First-principles data

formula & method & remark & electron barrier [eV] & hole barrier [eV] \\
\hline
Lu3Si5 on H-terminated diamond(111) & r2SCAN with HSE06 band edges & this method failed its lab check & 4.62 & 0.67 \\